First-principles data

crystal, symmetry, case, theory, remark, result
NbPtGe, Pnma, -, optB88-vdW, -, density of states within about 0.4 eV of the Fermi level 0.605 states/eV per atom
Fe₃MnHf₄, "P4/mmm, #123", under an applied pressure of 4 GPa, r²SCAN, -, density of states within about 0.2 eV of the Fermi level 0.397 states/eV per atom; spin polarisation near the Fermi level -46.11 %; largest spin moment on one atom 0.653 μB
CuMoNbTi, "Pmmm, #47", under biaxial strain of +1% in the (001) plane, SevenNet-l3i5 (machine-learned potential), -, "energy relative to the unstrained cell 1.120 meV/atom; mean in-plane stress, positive in tension 1.109 GPa"
C6HF5O, Cc, "-3% uniaxial strain along [100], other dimensions held", rVV10, doubtful, hole mass (harmonic mean over directions) 6.283 m_e
Si4CSn3, Pmm2, -2% biaxial strain in the (001) plane, r²SCAN, -, longest distance from Si to its first shell of neighbours 2.543 Å; strain normal to the (001) plane 1.605 %
RhScBaO₆, "P-31c, #163", -, GGA-PBEsol, -, volume 15.3 Å³/atom
GaFe₂Mn, "P4/mmm, #123", -, GGA-PBEsol, -, density of states within about 0.2 eV of the Fermi level 0.864 states/eV per atom; mean Fermi velocity 2.706 10⁵ m/s; spin polarisation near the Fermi level 16.79 %; largest spin moment on one atom 2.127 μB; magnetocrystalline anisotropy (positive for an easy axis) 0.007 meV/atom; magnetocrystalline anisotropy per volume (positive for an easy axis) 0.095 MJ/m³
Pt₃Pd₃Ta₂Mg₄, "P4/mmm, #123", -, PET-OMat-S (machine-learned potential), -, formation energy -0.67 eV/atom
NiO, Fm-3m, -0.8% biaxial strain in the (001) plane, SevenNet-0 (machine-learned potential), not the ground state, "energy relative to the unstrained cell 1.008 meV/atom; mean in-plane stress, positive in tension -2.161 GPa"
Cr₂SrKRbO₈, "R3m, #160", -, r2SCAN+rVV10, doubtful, hole mass (harmonic mean over directions) 2.621 m_e
ZrFeCo4, F-43m, -, DFT-LDA, -, magnetic moment 1.16 μB/atom
LiICl₂, "P6₃/mmc, #194", -, vdW-DF-cx, -, hole mass (harmonic mean over directions) 0.872 m_e
CaMnRuSi2, I-4m2, spins up-up-down, BEEF-vdW, -, density of states within about 0.4 eV of the Fermi level 0.629 states/eV per atom; spin polarisation near the Fermi level -4.02 %; largest spin moment on one atom 2.393 μB; energy relative to the parallel start 132.0 meV per Mn atom
IrMgF₆, "R-3, #148", -, GGA-PBEsol, -, transverse speed of sound in a polycrystal 2.159 km/s; elastic Debye temperature 300.3 K
InNi₂Pd, "P4/mmm, #123", -, PET-OMat-S (machine-learned potential), -, bulk modulus 149 GPa
GaRh₂YGe, "P4/nmm, #129", -, MACE-MPA-0 (machine-learned potential), -, volume 17.9 Å³/atom